We ran PBEsol on Si: silicon with 2 Al and 1 P added, and 4 Si removed, in charge state −2, structure df11d9 and found that its energy relative to the starting structure is -0.13 eV.